Within PBEsol, a (100) slab of orthorhombic strontium selenite (SrSeO3) (Pnma, no. 62) (18.7 Å film) is found to have an E_vac − E_VBM of 5.62 eV.